Simulation summary

r2SCAN+rVV10 predicts that polar orthorhombic (Pca21) ZrO2 with Si on 3.12% of the cation sites and uncompensated vacancies on 3.12% of the O sites (stress-free, one quasi-random Zr31SiO62 cell, single domain, axis 1 the long one and 3 along the polarization as counted from fluorite) (remark: not checked against measurements) has a piezoelectric constant e33 of -2.01 C/m², a piezoelectric constant e31 of -1.37 C/m², a piezoelectric constant e32 of -1.51 C/m², a piezoelectric constant e15 of -0.19 C/m² and a piezoelectric constant e24 of 0.87 C/m².
r2SCAN predicts that Ca-substituted polar orthorhombic Hf0.5Zr0.5O2 with Ca on 3.12% of cation sites and 1.56% of the O sites vacant to compensate it ((001) film, +1% biaxial strain, Zr16Hf15CaO63 SQS cell, single domain, axis 1 = long axis, axis 3 ∥ P (fluorite reference)) (remark: not checked against measurements) has a piezoelectric constant e33 of -1.55 C/m², a piezoelectric constant e31 of -2.24 C/m², a piezoelectric constant e32 of -1.73 C/m², a piezoelectric constant e15 of -0.41 C/m² and a piezoelectric constant e24 of 0.55 C/m².
r2SCAN+rVV10 gives wurtzite GaN doped with 33.3% Gd on the cation sites ((0001) film, +2% biaxial strain, one Ga32Gd16N48 SQS, single-domain) (remark: not checked against measurements) a piezoelectric constant e33 of 1.91 C/m², a piezoelectric constant e31 of -0.55 C/m², a piezoelectric constant e15 of -0.24 C/m² and a piezoelectric constant e31,f of a clamped film of -1.51 C/m².
r2SCAN predicts that wurtzite GaN doped with 25% La on the cation sites (fully relaxed, single Ga36La12N48 SQS, single domain) (remark: not checked against measurements) has a piezoelectric constant e33 of 0.94 C/m², a piezoelectric constant e31 of -0.68 C/m², a piezoelectric constant e15 of -0.51 C/m² and a piezoelectric constant e31,f of a clamped film of -1.06 C/m².